DFT results

compound, space group, system, method, calculated VBM–CBM gap [eV]
Hf5ZrSn2Ge, Amm2, -2.4% uniaxial strain along [010], PBEsol, 0.00